Calculated properties

[PBE] D03 Mg₃La (remark: without LO-TO splitting): ω_max(Γ) = 223 1/cm
[GFN1-xTB (tight binding)] ZrSSe, 2D sheet, biaxial in-plane strain ε = -1.5% (remark: doubtful): m_e* = 0.99 m_0